Simulation summary

Cu2ZnI2Cl2 [Cmm2, #35] / DFT (r2SCAN) / crystallographic density D_x: 4.645 g cm⁻³ / mean NN distance: 2.408 Å / unit-cell parameter a: 8.126 Å / unit-cell edge length b: 8.502 Å / unit-cell parameter c: 5.352 Å / mean I–neighbor distance (3 nearest neighbors): 2.590 Å